First-principles data

Calculations on silver(I) iodide (Pc) with hybrid DFT (HSE06) yield a calculated direct band gap of 2.02 eV. When AgI (wurtzite, P63mc) is measured, the band gap is 2.8 eV (300 K). With hybrid DFT (HSE06), we obtain for TaIn₃Te₄ (I4̄3m) a calculated direct band gap of 1.48 eV. Calculations on kyawthuite (bismuth antimonate) with hybrid DFT (HSE06) yield a calculated direct band gap of 4.41 eV. With hybrid DFT (HSE06), we obtain for Bi₂Pb₂Se₅ (P3̄m1) a calculated direct band gap of 0.92 eV. With DFT (r2SCAN), we obtain for copper gallium telluride (C222) a calculated direct band gap of 0.54 eV. In the lab, CuGaTe2 (chalcopyrite, I-42d) shows a band gap of 1.23 eV. With hybrid DFT (HSE06), we obtain for Sr(SeCN)2 (C2/c) a calculated direct band gap of 4.46 eV. Calculations on NH₄SiH₂Cl (P1̄) with hybrid DFT (HSE06) yield a calculated direct band gap of 3.96 eV. With hybrid DFT (HSE06), we obtain for SiSe2 (I-42d) a calculated direct band gap of 3.33 eV.